Simulation summary

SnGa₃In₂Bi₂O₁₁ [P3m1] by DFT-r2SCAN → net moment 0.00 μB per atom
palladium platinum telluride (PdPt₂Te₃) [P6₃/mmc], (20-23) surface plane by r2SCAN+rVV10 (remark: perhaps lowered by a distortion) → surface energy 0.65 J/m²